Within r2SCAN+rVV10, Co(CO)3(NO) adsorbate on a clean NiSi(010) substrate, space group Pnma (No. 62, standard setting), b shortest (molecularly adsorbed at 0.89 per nm²) (remark: partly dissociated, with a bond stretched by over 18%; the thin slab distorts; the surface is metastable, as it has a lower form; a bond of the surface opens) is found to have a shortest bond from adsorbate Co to surface Ni of 2.63 Å, a shortest bond from adsorbate Co to surface Si of 2.44 Å, a shortest bond from adsorbate N to surface Ni of 2.02 Å, a shortest bond from adsorbate C to surface Ni of 2.00 Å, a shortest bond from adsorbate N to surface Si of 1.83 Å and a shortest bond from adsorbate O to surface Si of 1.71 Å.